C diffusion along the Σ3 (111)[1-10] symmetric tilt grain boundary in fcc Rh by DFT (PBEsol) (remark: the same calculation in r2SCAN missed its lab check) -> energy barrier for interstitial carbon migration parallel to [1-10] 1.58 eV, energy barrier for interstitial carbon migration parallel to [11-2] 1.58 eV